When Pd2InMg (Fm-3m) is calculated with PBEsol, the density of states N(E) averaged over approximately E_F ± 0.2 eV is 0.378 states/eV per atom, the average Fermi velocity is 9.536 10⁵ m/s, the free-carrier plasma energy averaged over all directions is 7.815 eV and the (ρλ)_avg over directions is 8.241 10⁻¹⁶ Ω m². We ran PBEsol on orthorhombic ordered Hf2.5Zr0.5GaN (Amm2) (using the ZrV5Ga2N2 cell parameters) (remark: without LO-TO splitting) and found that its ω_max(Γ) is 770 1/cm. We ran PET-OMat-S (machine-learned potential) on orthorhombic Pt2MnMg (Pmmm) and found that its average volume per atom is 15.4 Å3/atom. When SrSnPbTe3 (Imm2) (on the lattice of CaSnPbTe3) is calculated with r2SCAN, the average nearest-neighbor distance is 3.193 Å and the average Sr-site bond length (6 nearest neighbors) is 3.258 Å. When monoclinic ordered Cd0.5Hg0.5Se0.5S0.5 (Cc) is calculated with Stillinger-Weber (force field), the shear sound speed (polycrystalline) is 2.050 km s⁻¹ and the Debye temperature from elastic wave velocities is 228.8 K. When tetragonal MnCuAs (P4/nmm) (-3% (001) biaxial strain, out-of-plane dimension fixed) is calculated with r2SCAN (remark: not the ground state; doubtful: it relaxed to a cell whose proportions differ from the given one's by over 8%), the magnetization M is 1.40 μ_B/atom. When tetragonal In5ZnCa (P4/mmm) is calculated with rSCAN, the density of states N(E) averaged over approximately E_F ± 0.2 eV is 0.378 states/eV per atom. We ran r2SCAN+SOC on tetragonal SnZnAu2Sr (I-4m2) and found that its density of states N(E) averaged over approximately E_F ± 0.2 eV is 0.474 states/eV per atom. We ran PBEsol+U on trigonal CoLaPoO6 (P312) (+4.5% (0001) biaxial strain, out-of-plane dimension fixed) and found that its theoretical band gap is 0.97 eV. When cubic Sn2La6ON (Fm-3m) is calculated with BLYP, the average volume per atom is 28.1 Å3/atom. We ran r2SCAN on hexagonal VScB4 (P6/mmm) and found that its ρ_ph(300 K) in the ab plane is 8.922 μΩ-cm, its phonon-induced electrical resistivity in the c direction at room temperature is 19.16 μΩ-cm, its EPC constant λ is 0.214 and its electronic MFP λ_e (T = 300 K) is 17.91 nm. We ran PBEsol on orthorhombic Al2CuIrW2 (F222) and found that its average volume per atom is 14.8 Å3/atom. When BaAu3Si (R3m) is calculated with PBEsol, the enthalpy of formation is -0.56 eV atom⁻¹. When rhombohedral Ni2BaSi (R-3m) is calculated with MACE-MPA-0 (machine-learned potential) (remark: without LO-TO splitting), the ω_max(Γ) is 326 1/cm. We ran LDA on trigonal ordered Mg0.5Zn0.5RuGa (P-3m1) and found that its average volume per atom is 13.7 Å3/atom. When Hg2BrI (P42cm) (on the lattice of Au2BrI) is calculated with r2SCAN+D3(BJ) (remark: without LO-TO splitting), the ω_max(Γ) is 154 1/cm. We ran r2SCAN on rhombohedral YAgSSe (R3m) and found that its enthalpy of formation is -1.48 eV atom⁻¹. When Cd2PtO4 (Pbam) (on the lattice of Ca2PtO4) is calculated with revM11, the theoretical lowest direct band-gap energy E_dir is 7.817 eV. When orthorhombic Pb2BaO3 (Immm) is calculated with MACE-MPA-0 (machine-learned potential) (remark: without LO-TO splitting), the ω_max(Γ) is 282 1/cm. We ran HSE06 on Au2ZnGeTe4 (I-4) (on the lattice of Ag2ZnGeTe4) (remark: doubtful: the k-points may have missed a band edge, or a crossing of bands) and found that its theoretical lowest direct band-gap energy E_dir is 0.162 eV. We ran EAM (force field) on L12 PtPd3 (Pm-3m) (-1% biaxial strain in the (001) plane) and found that its average volume per atom is 14.6 Å3/atom. We ran HISS on hexagonal CoGe (P6/mmm) and found that its frequency of the lowest Γ-point optical mode (negative values denote imaginary frequencies) is 47.55 1/cm. We ran AM05 on triclinic HgAg2Br2I2 (P1) (under biaxial strain of +1.5% in the (010) plane) and found that its theoretical band gap is 1.41 eV. When tetragonal CuNbTi (P4/nmm) is calculated with WC, the theoretical band gap is 0.00 eV. When rhombohedral ordered MoS0.5SeTe0.5 (R3m) (under biaxial strain of +1.2% in the (0001) plane) is calculated with MACE-MPA-0+D3(BJ) (machine-learned potential), the average volume per atom is 20.5 Å3/atom. When orthorhombic SnZn2O4 (Cmmm) is calculated with LDA, the average volume per atom is 11.2 Å3/atom. We ran BEEF-vdW on monoclinic Zn2Mg2Ba (C2/m) and found that its average volume per atom is 27.7 Å3/atom. We ran PBEsol on Mg3CdO4 (P-43m) and found that its CBM effective mass is 0.28 m₀. We ran PBEsol on trigonal AlInBaGe2 (P3m1) and found that its B_0 is 51 GPa. When rhombohedral FeVO3 (R3c) is calculated with BEEF-vdW, the magnetization M is 1.02 μ_B/atom. When FeVO3 (phase not stated) is measured, the saturation moment per atom is 0.03 μB (4.2 K, at 11 kG, weak net moment, vibrating coil magnetometer). When triclinic MoYLa2O6 (P1) is calculated with PBEsol (remark: not the ground state), the frequency of the highest optical mode at Γ in the computed cell is 569.5 1/cm, the highest spin moment of any atom is 1.834 μ_B and the ΔH_mix relative to Y3MoO6 (R-3) and La3MoO6 (R-3) is 9.477 meV atom⁻¹. When tetragonal Zr3Mg (I4/mmm) (under biaxial strain of -1.5% in the (001) plane) is calculated with EAM (force field) (remark: without LO-TO splitting), the ω_max(Γ) is 301 1/cm.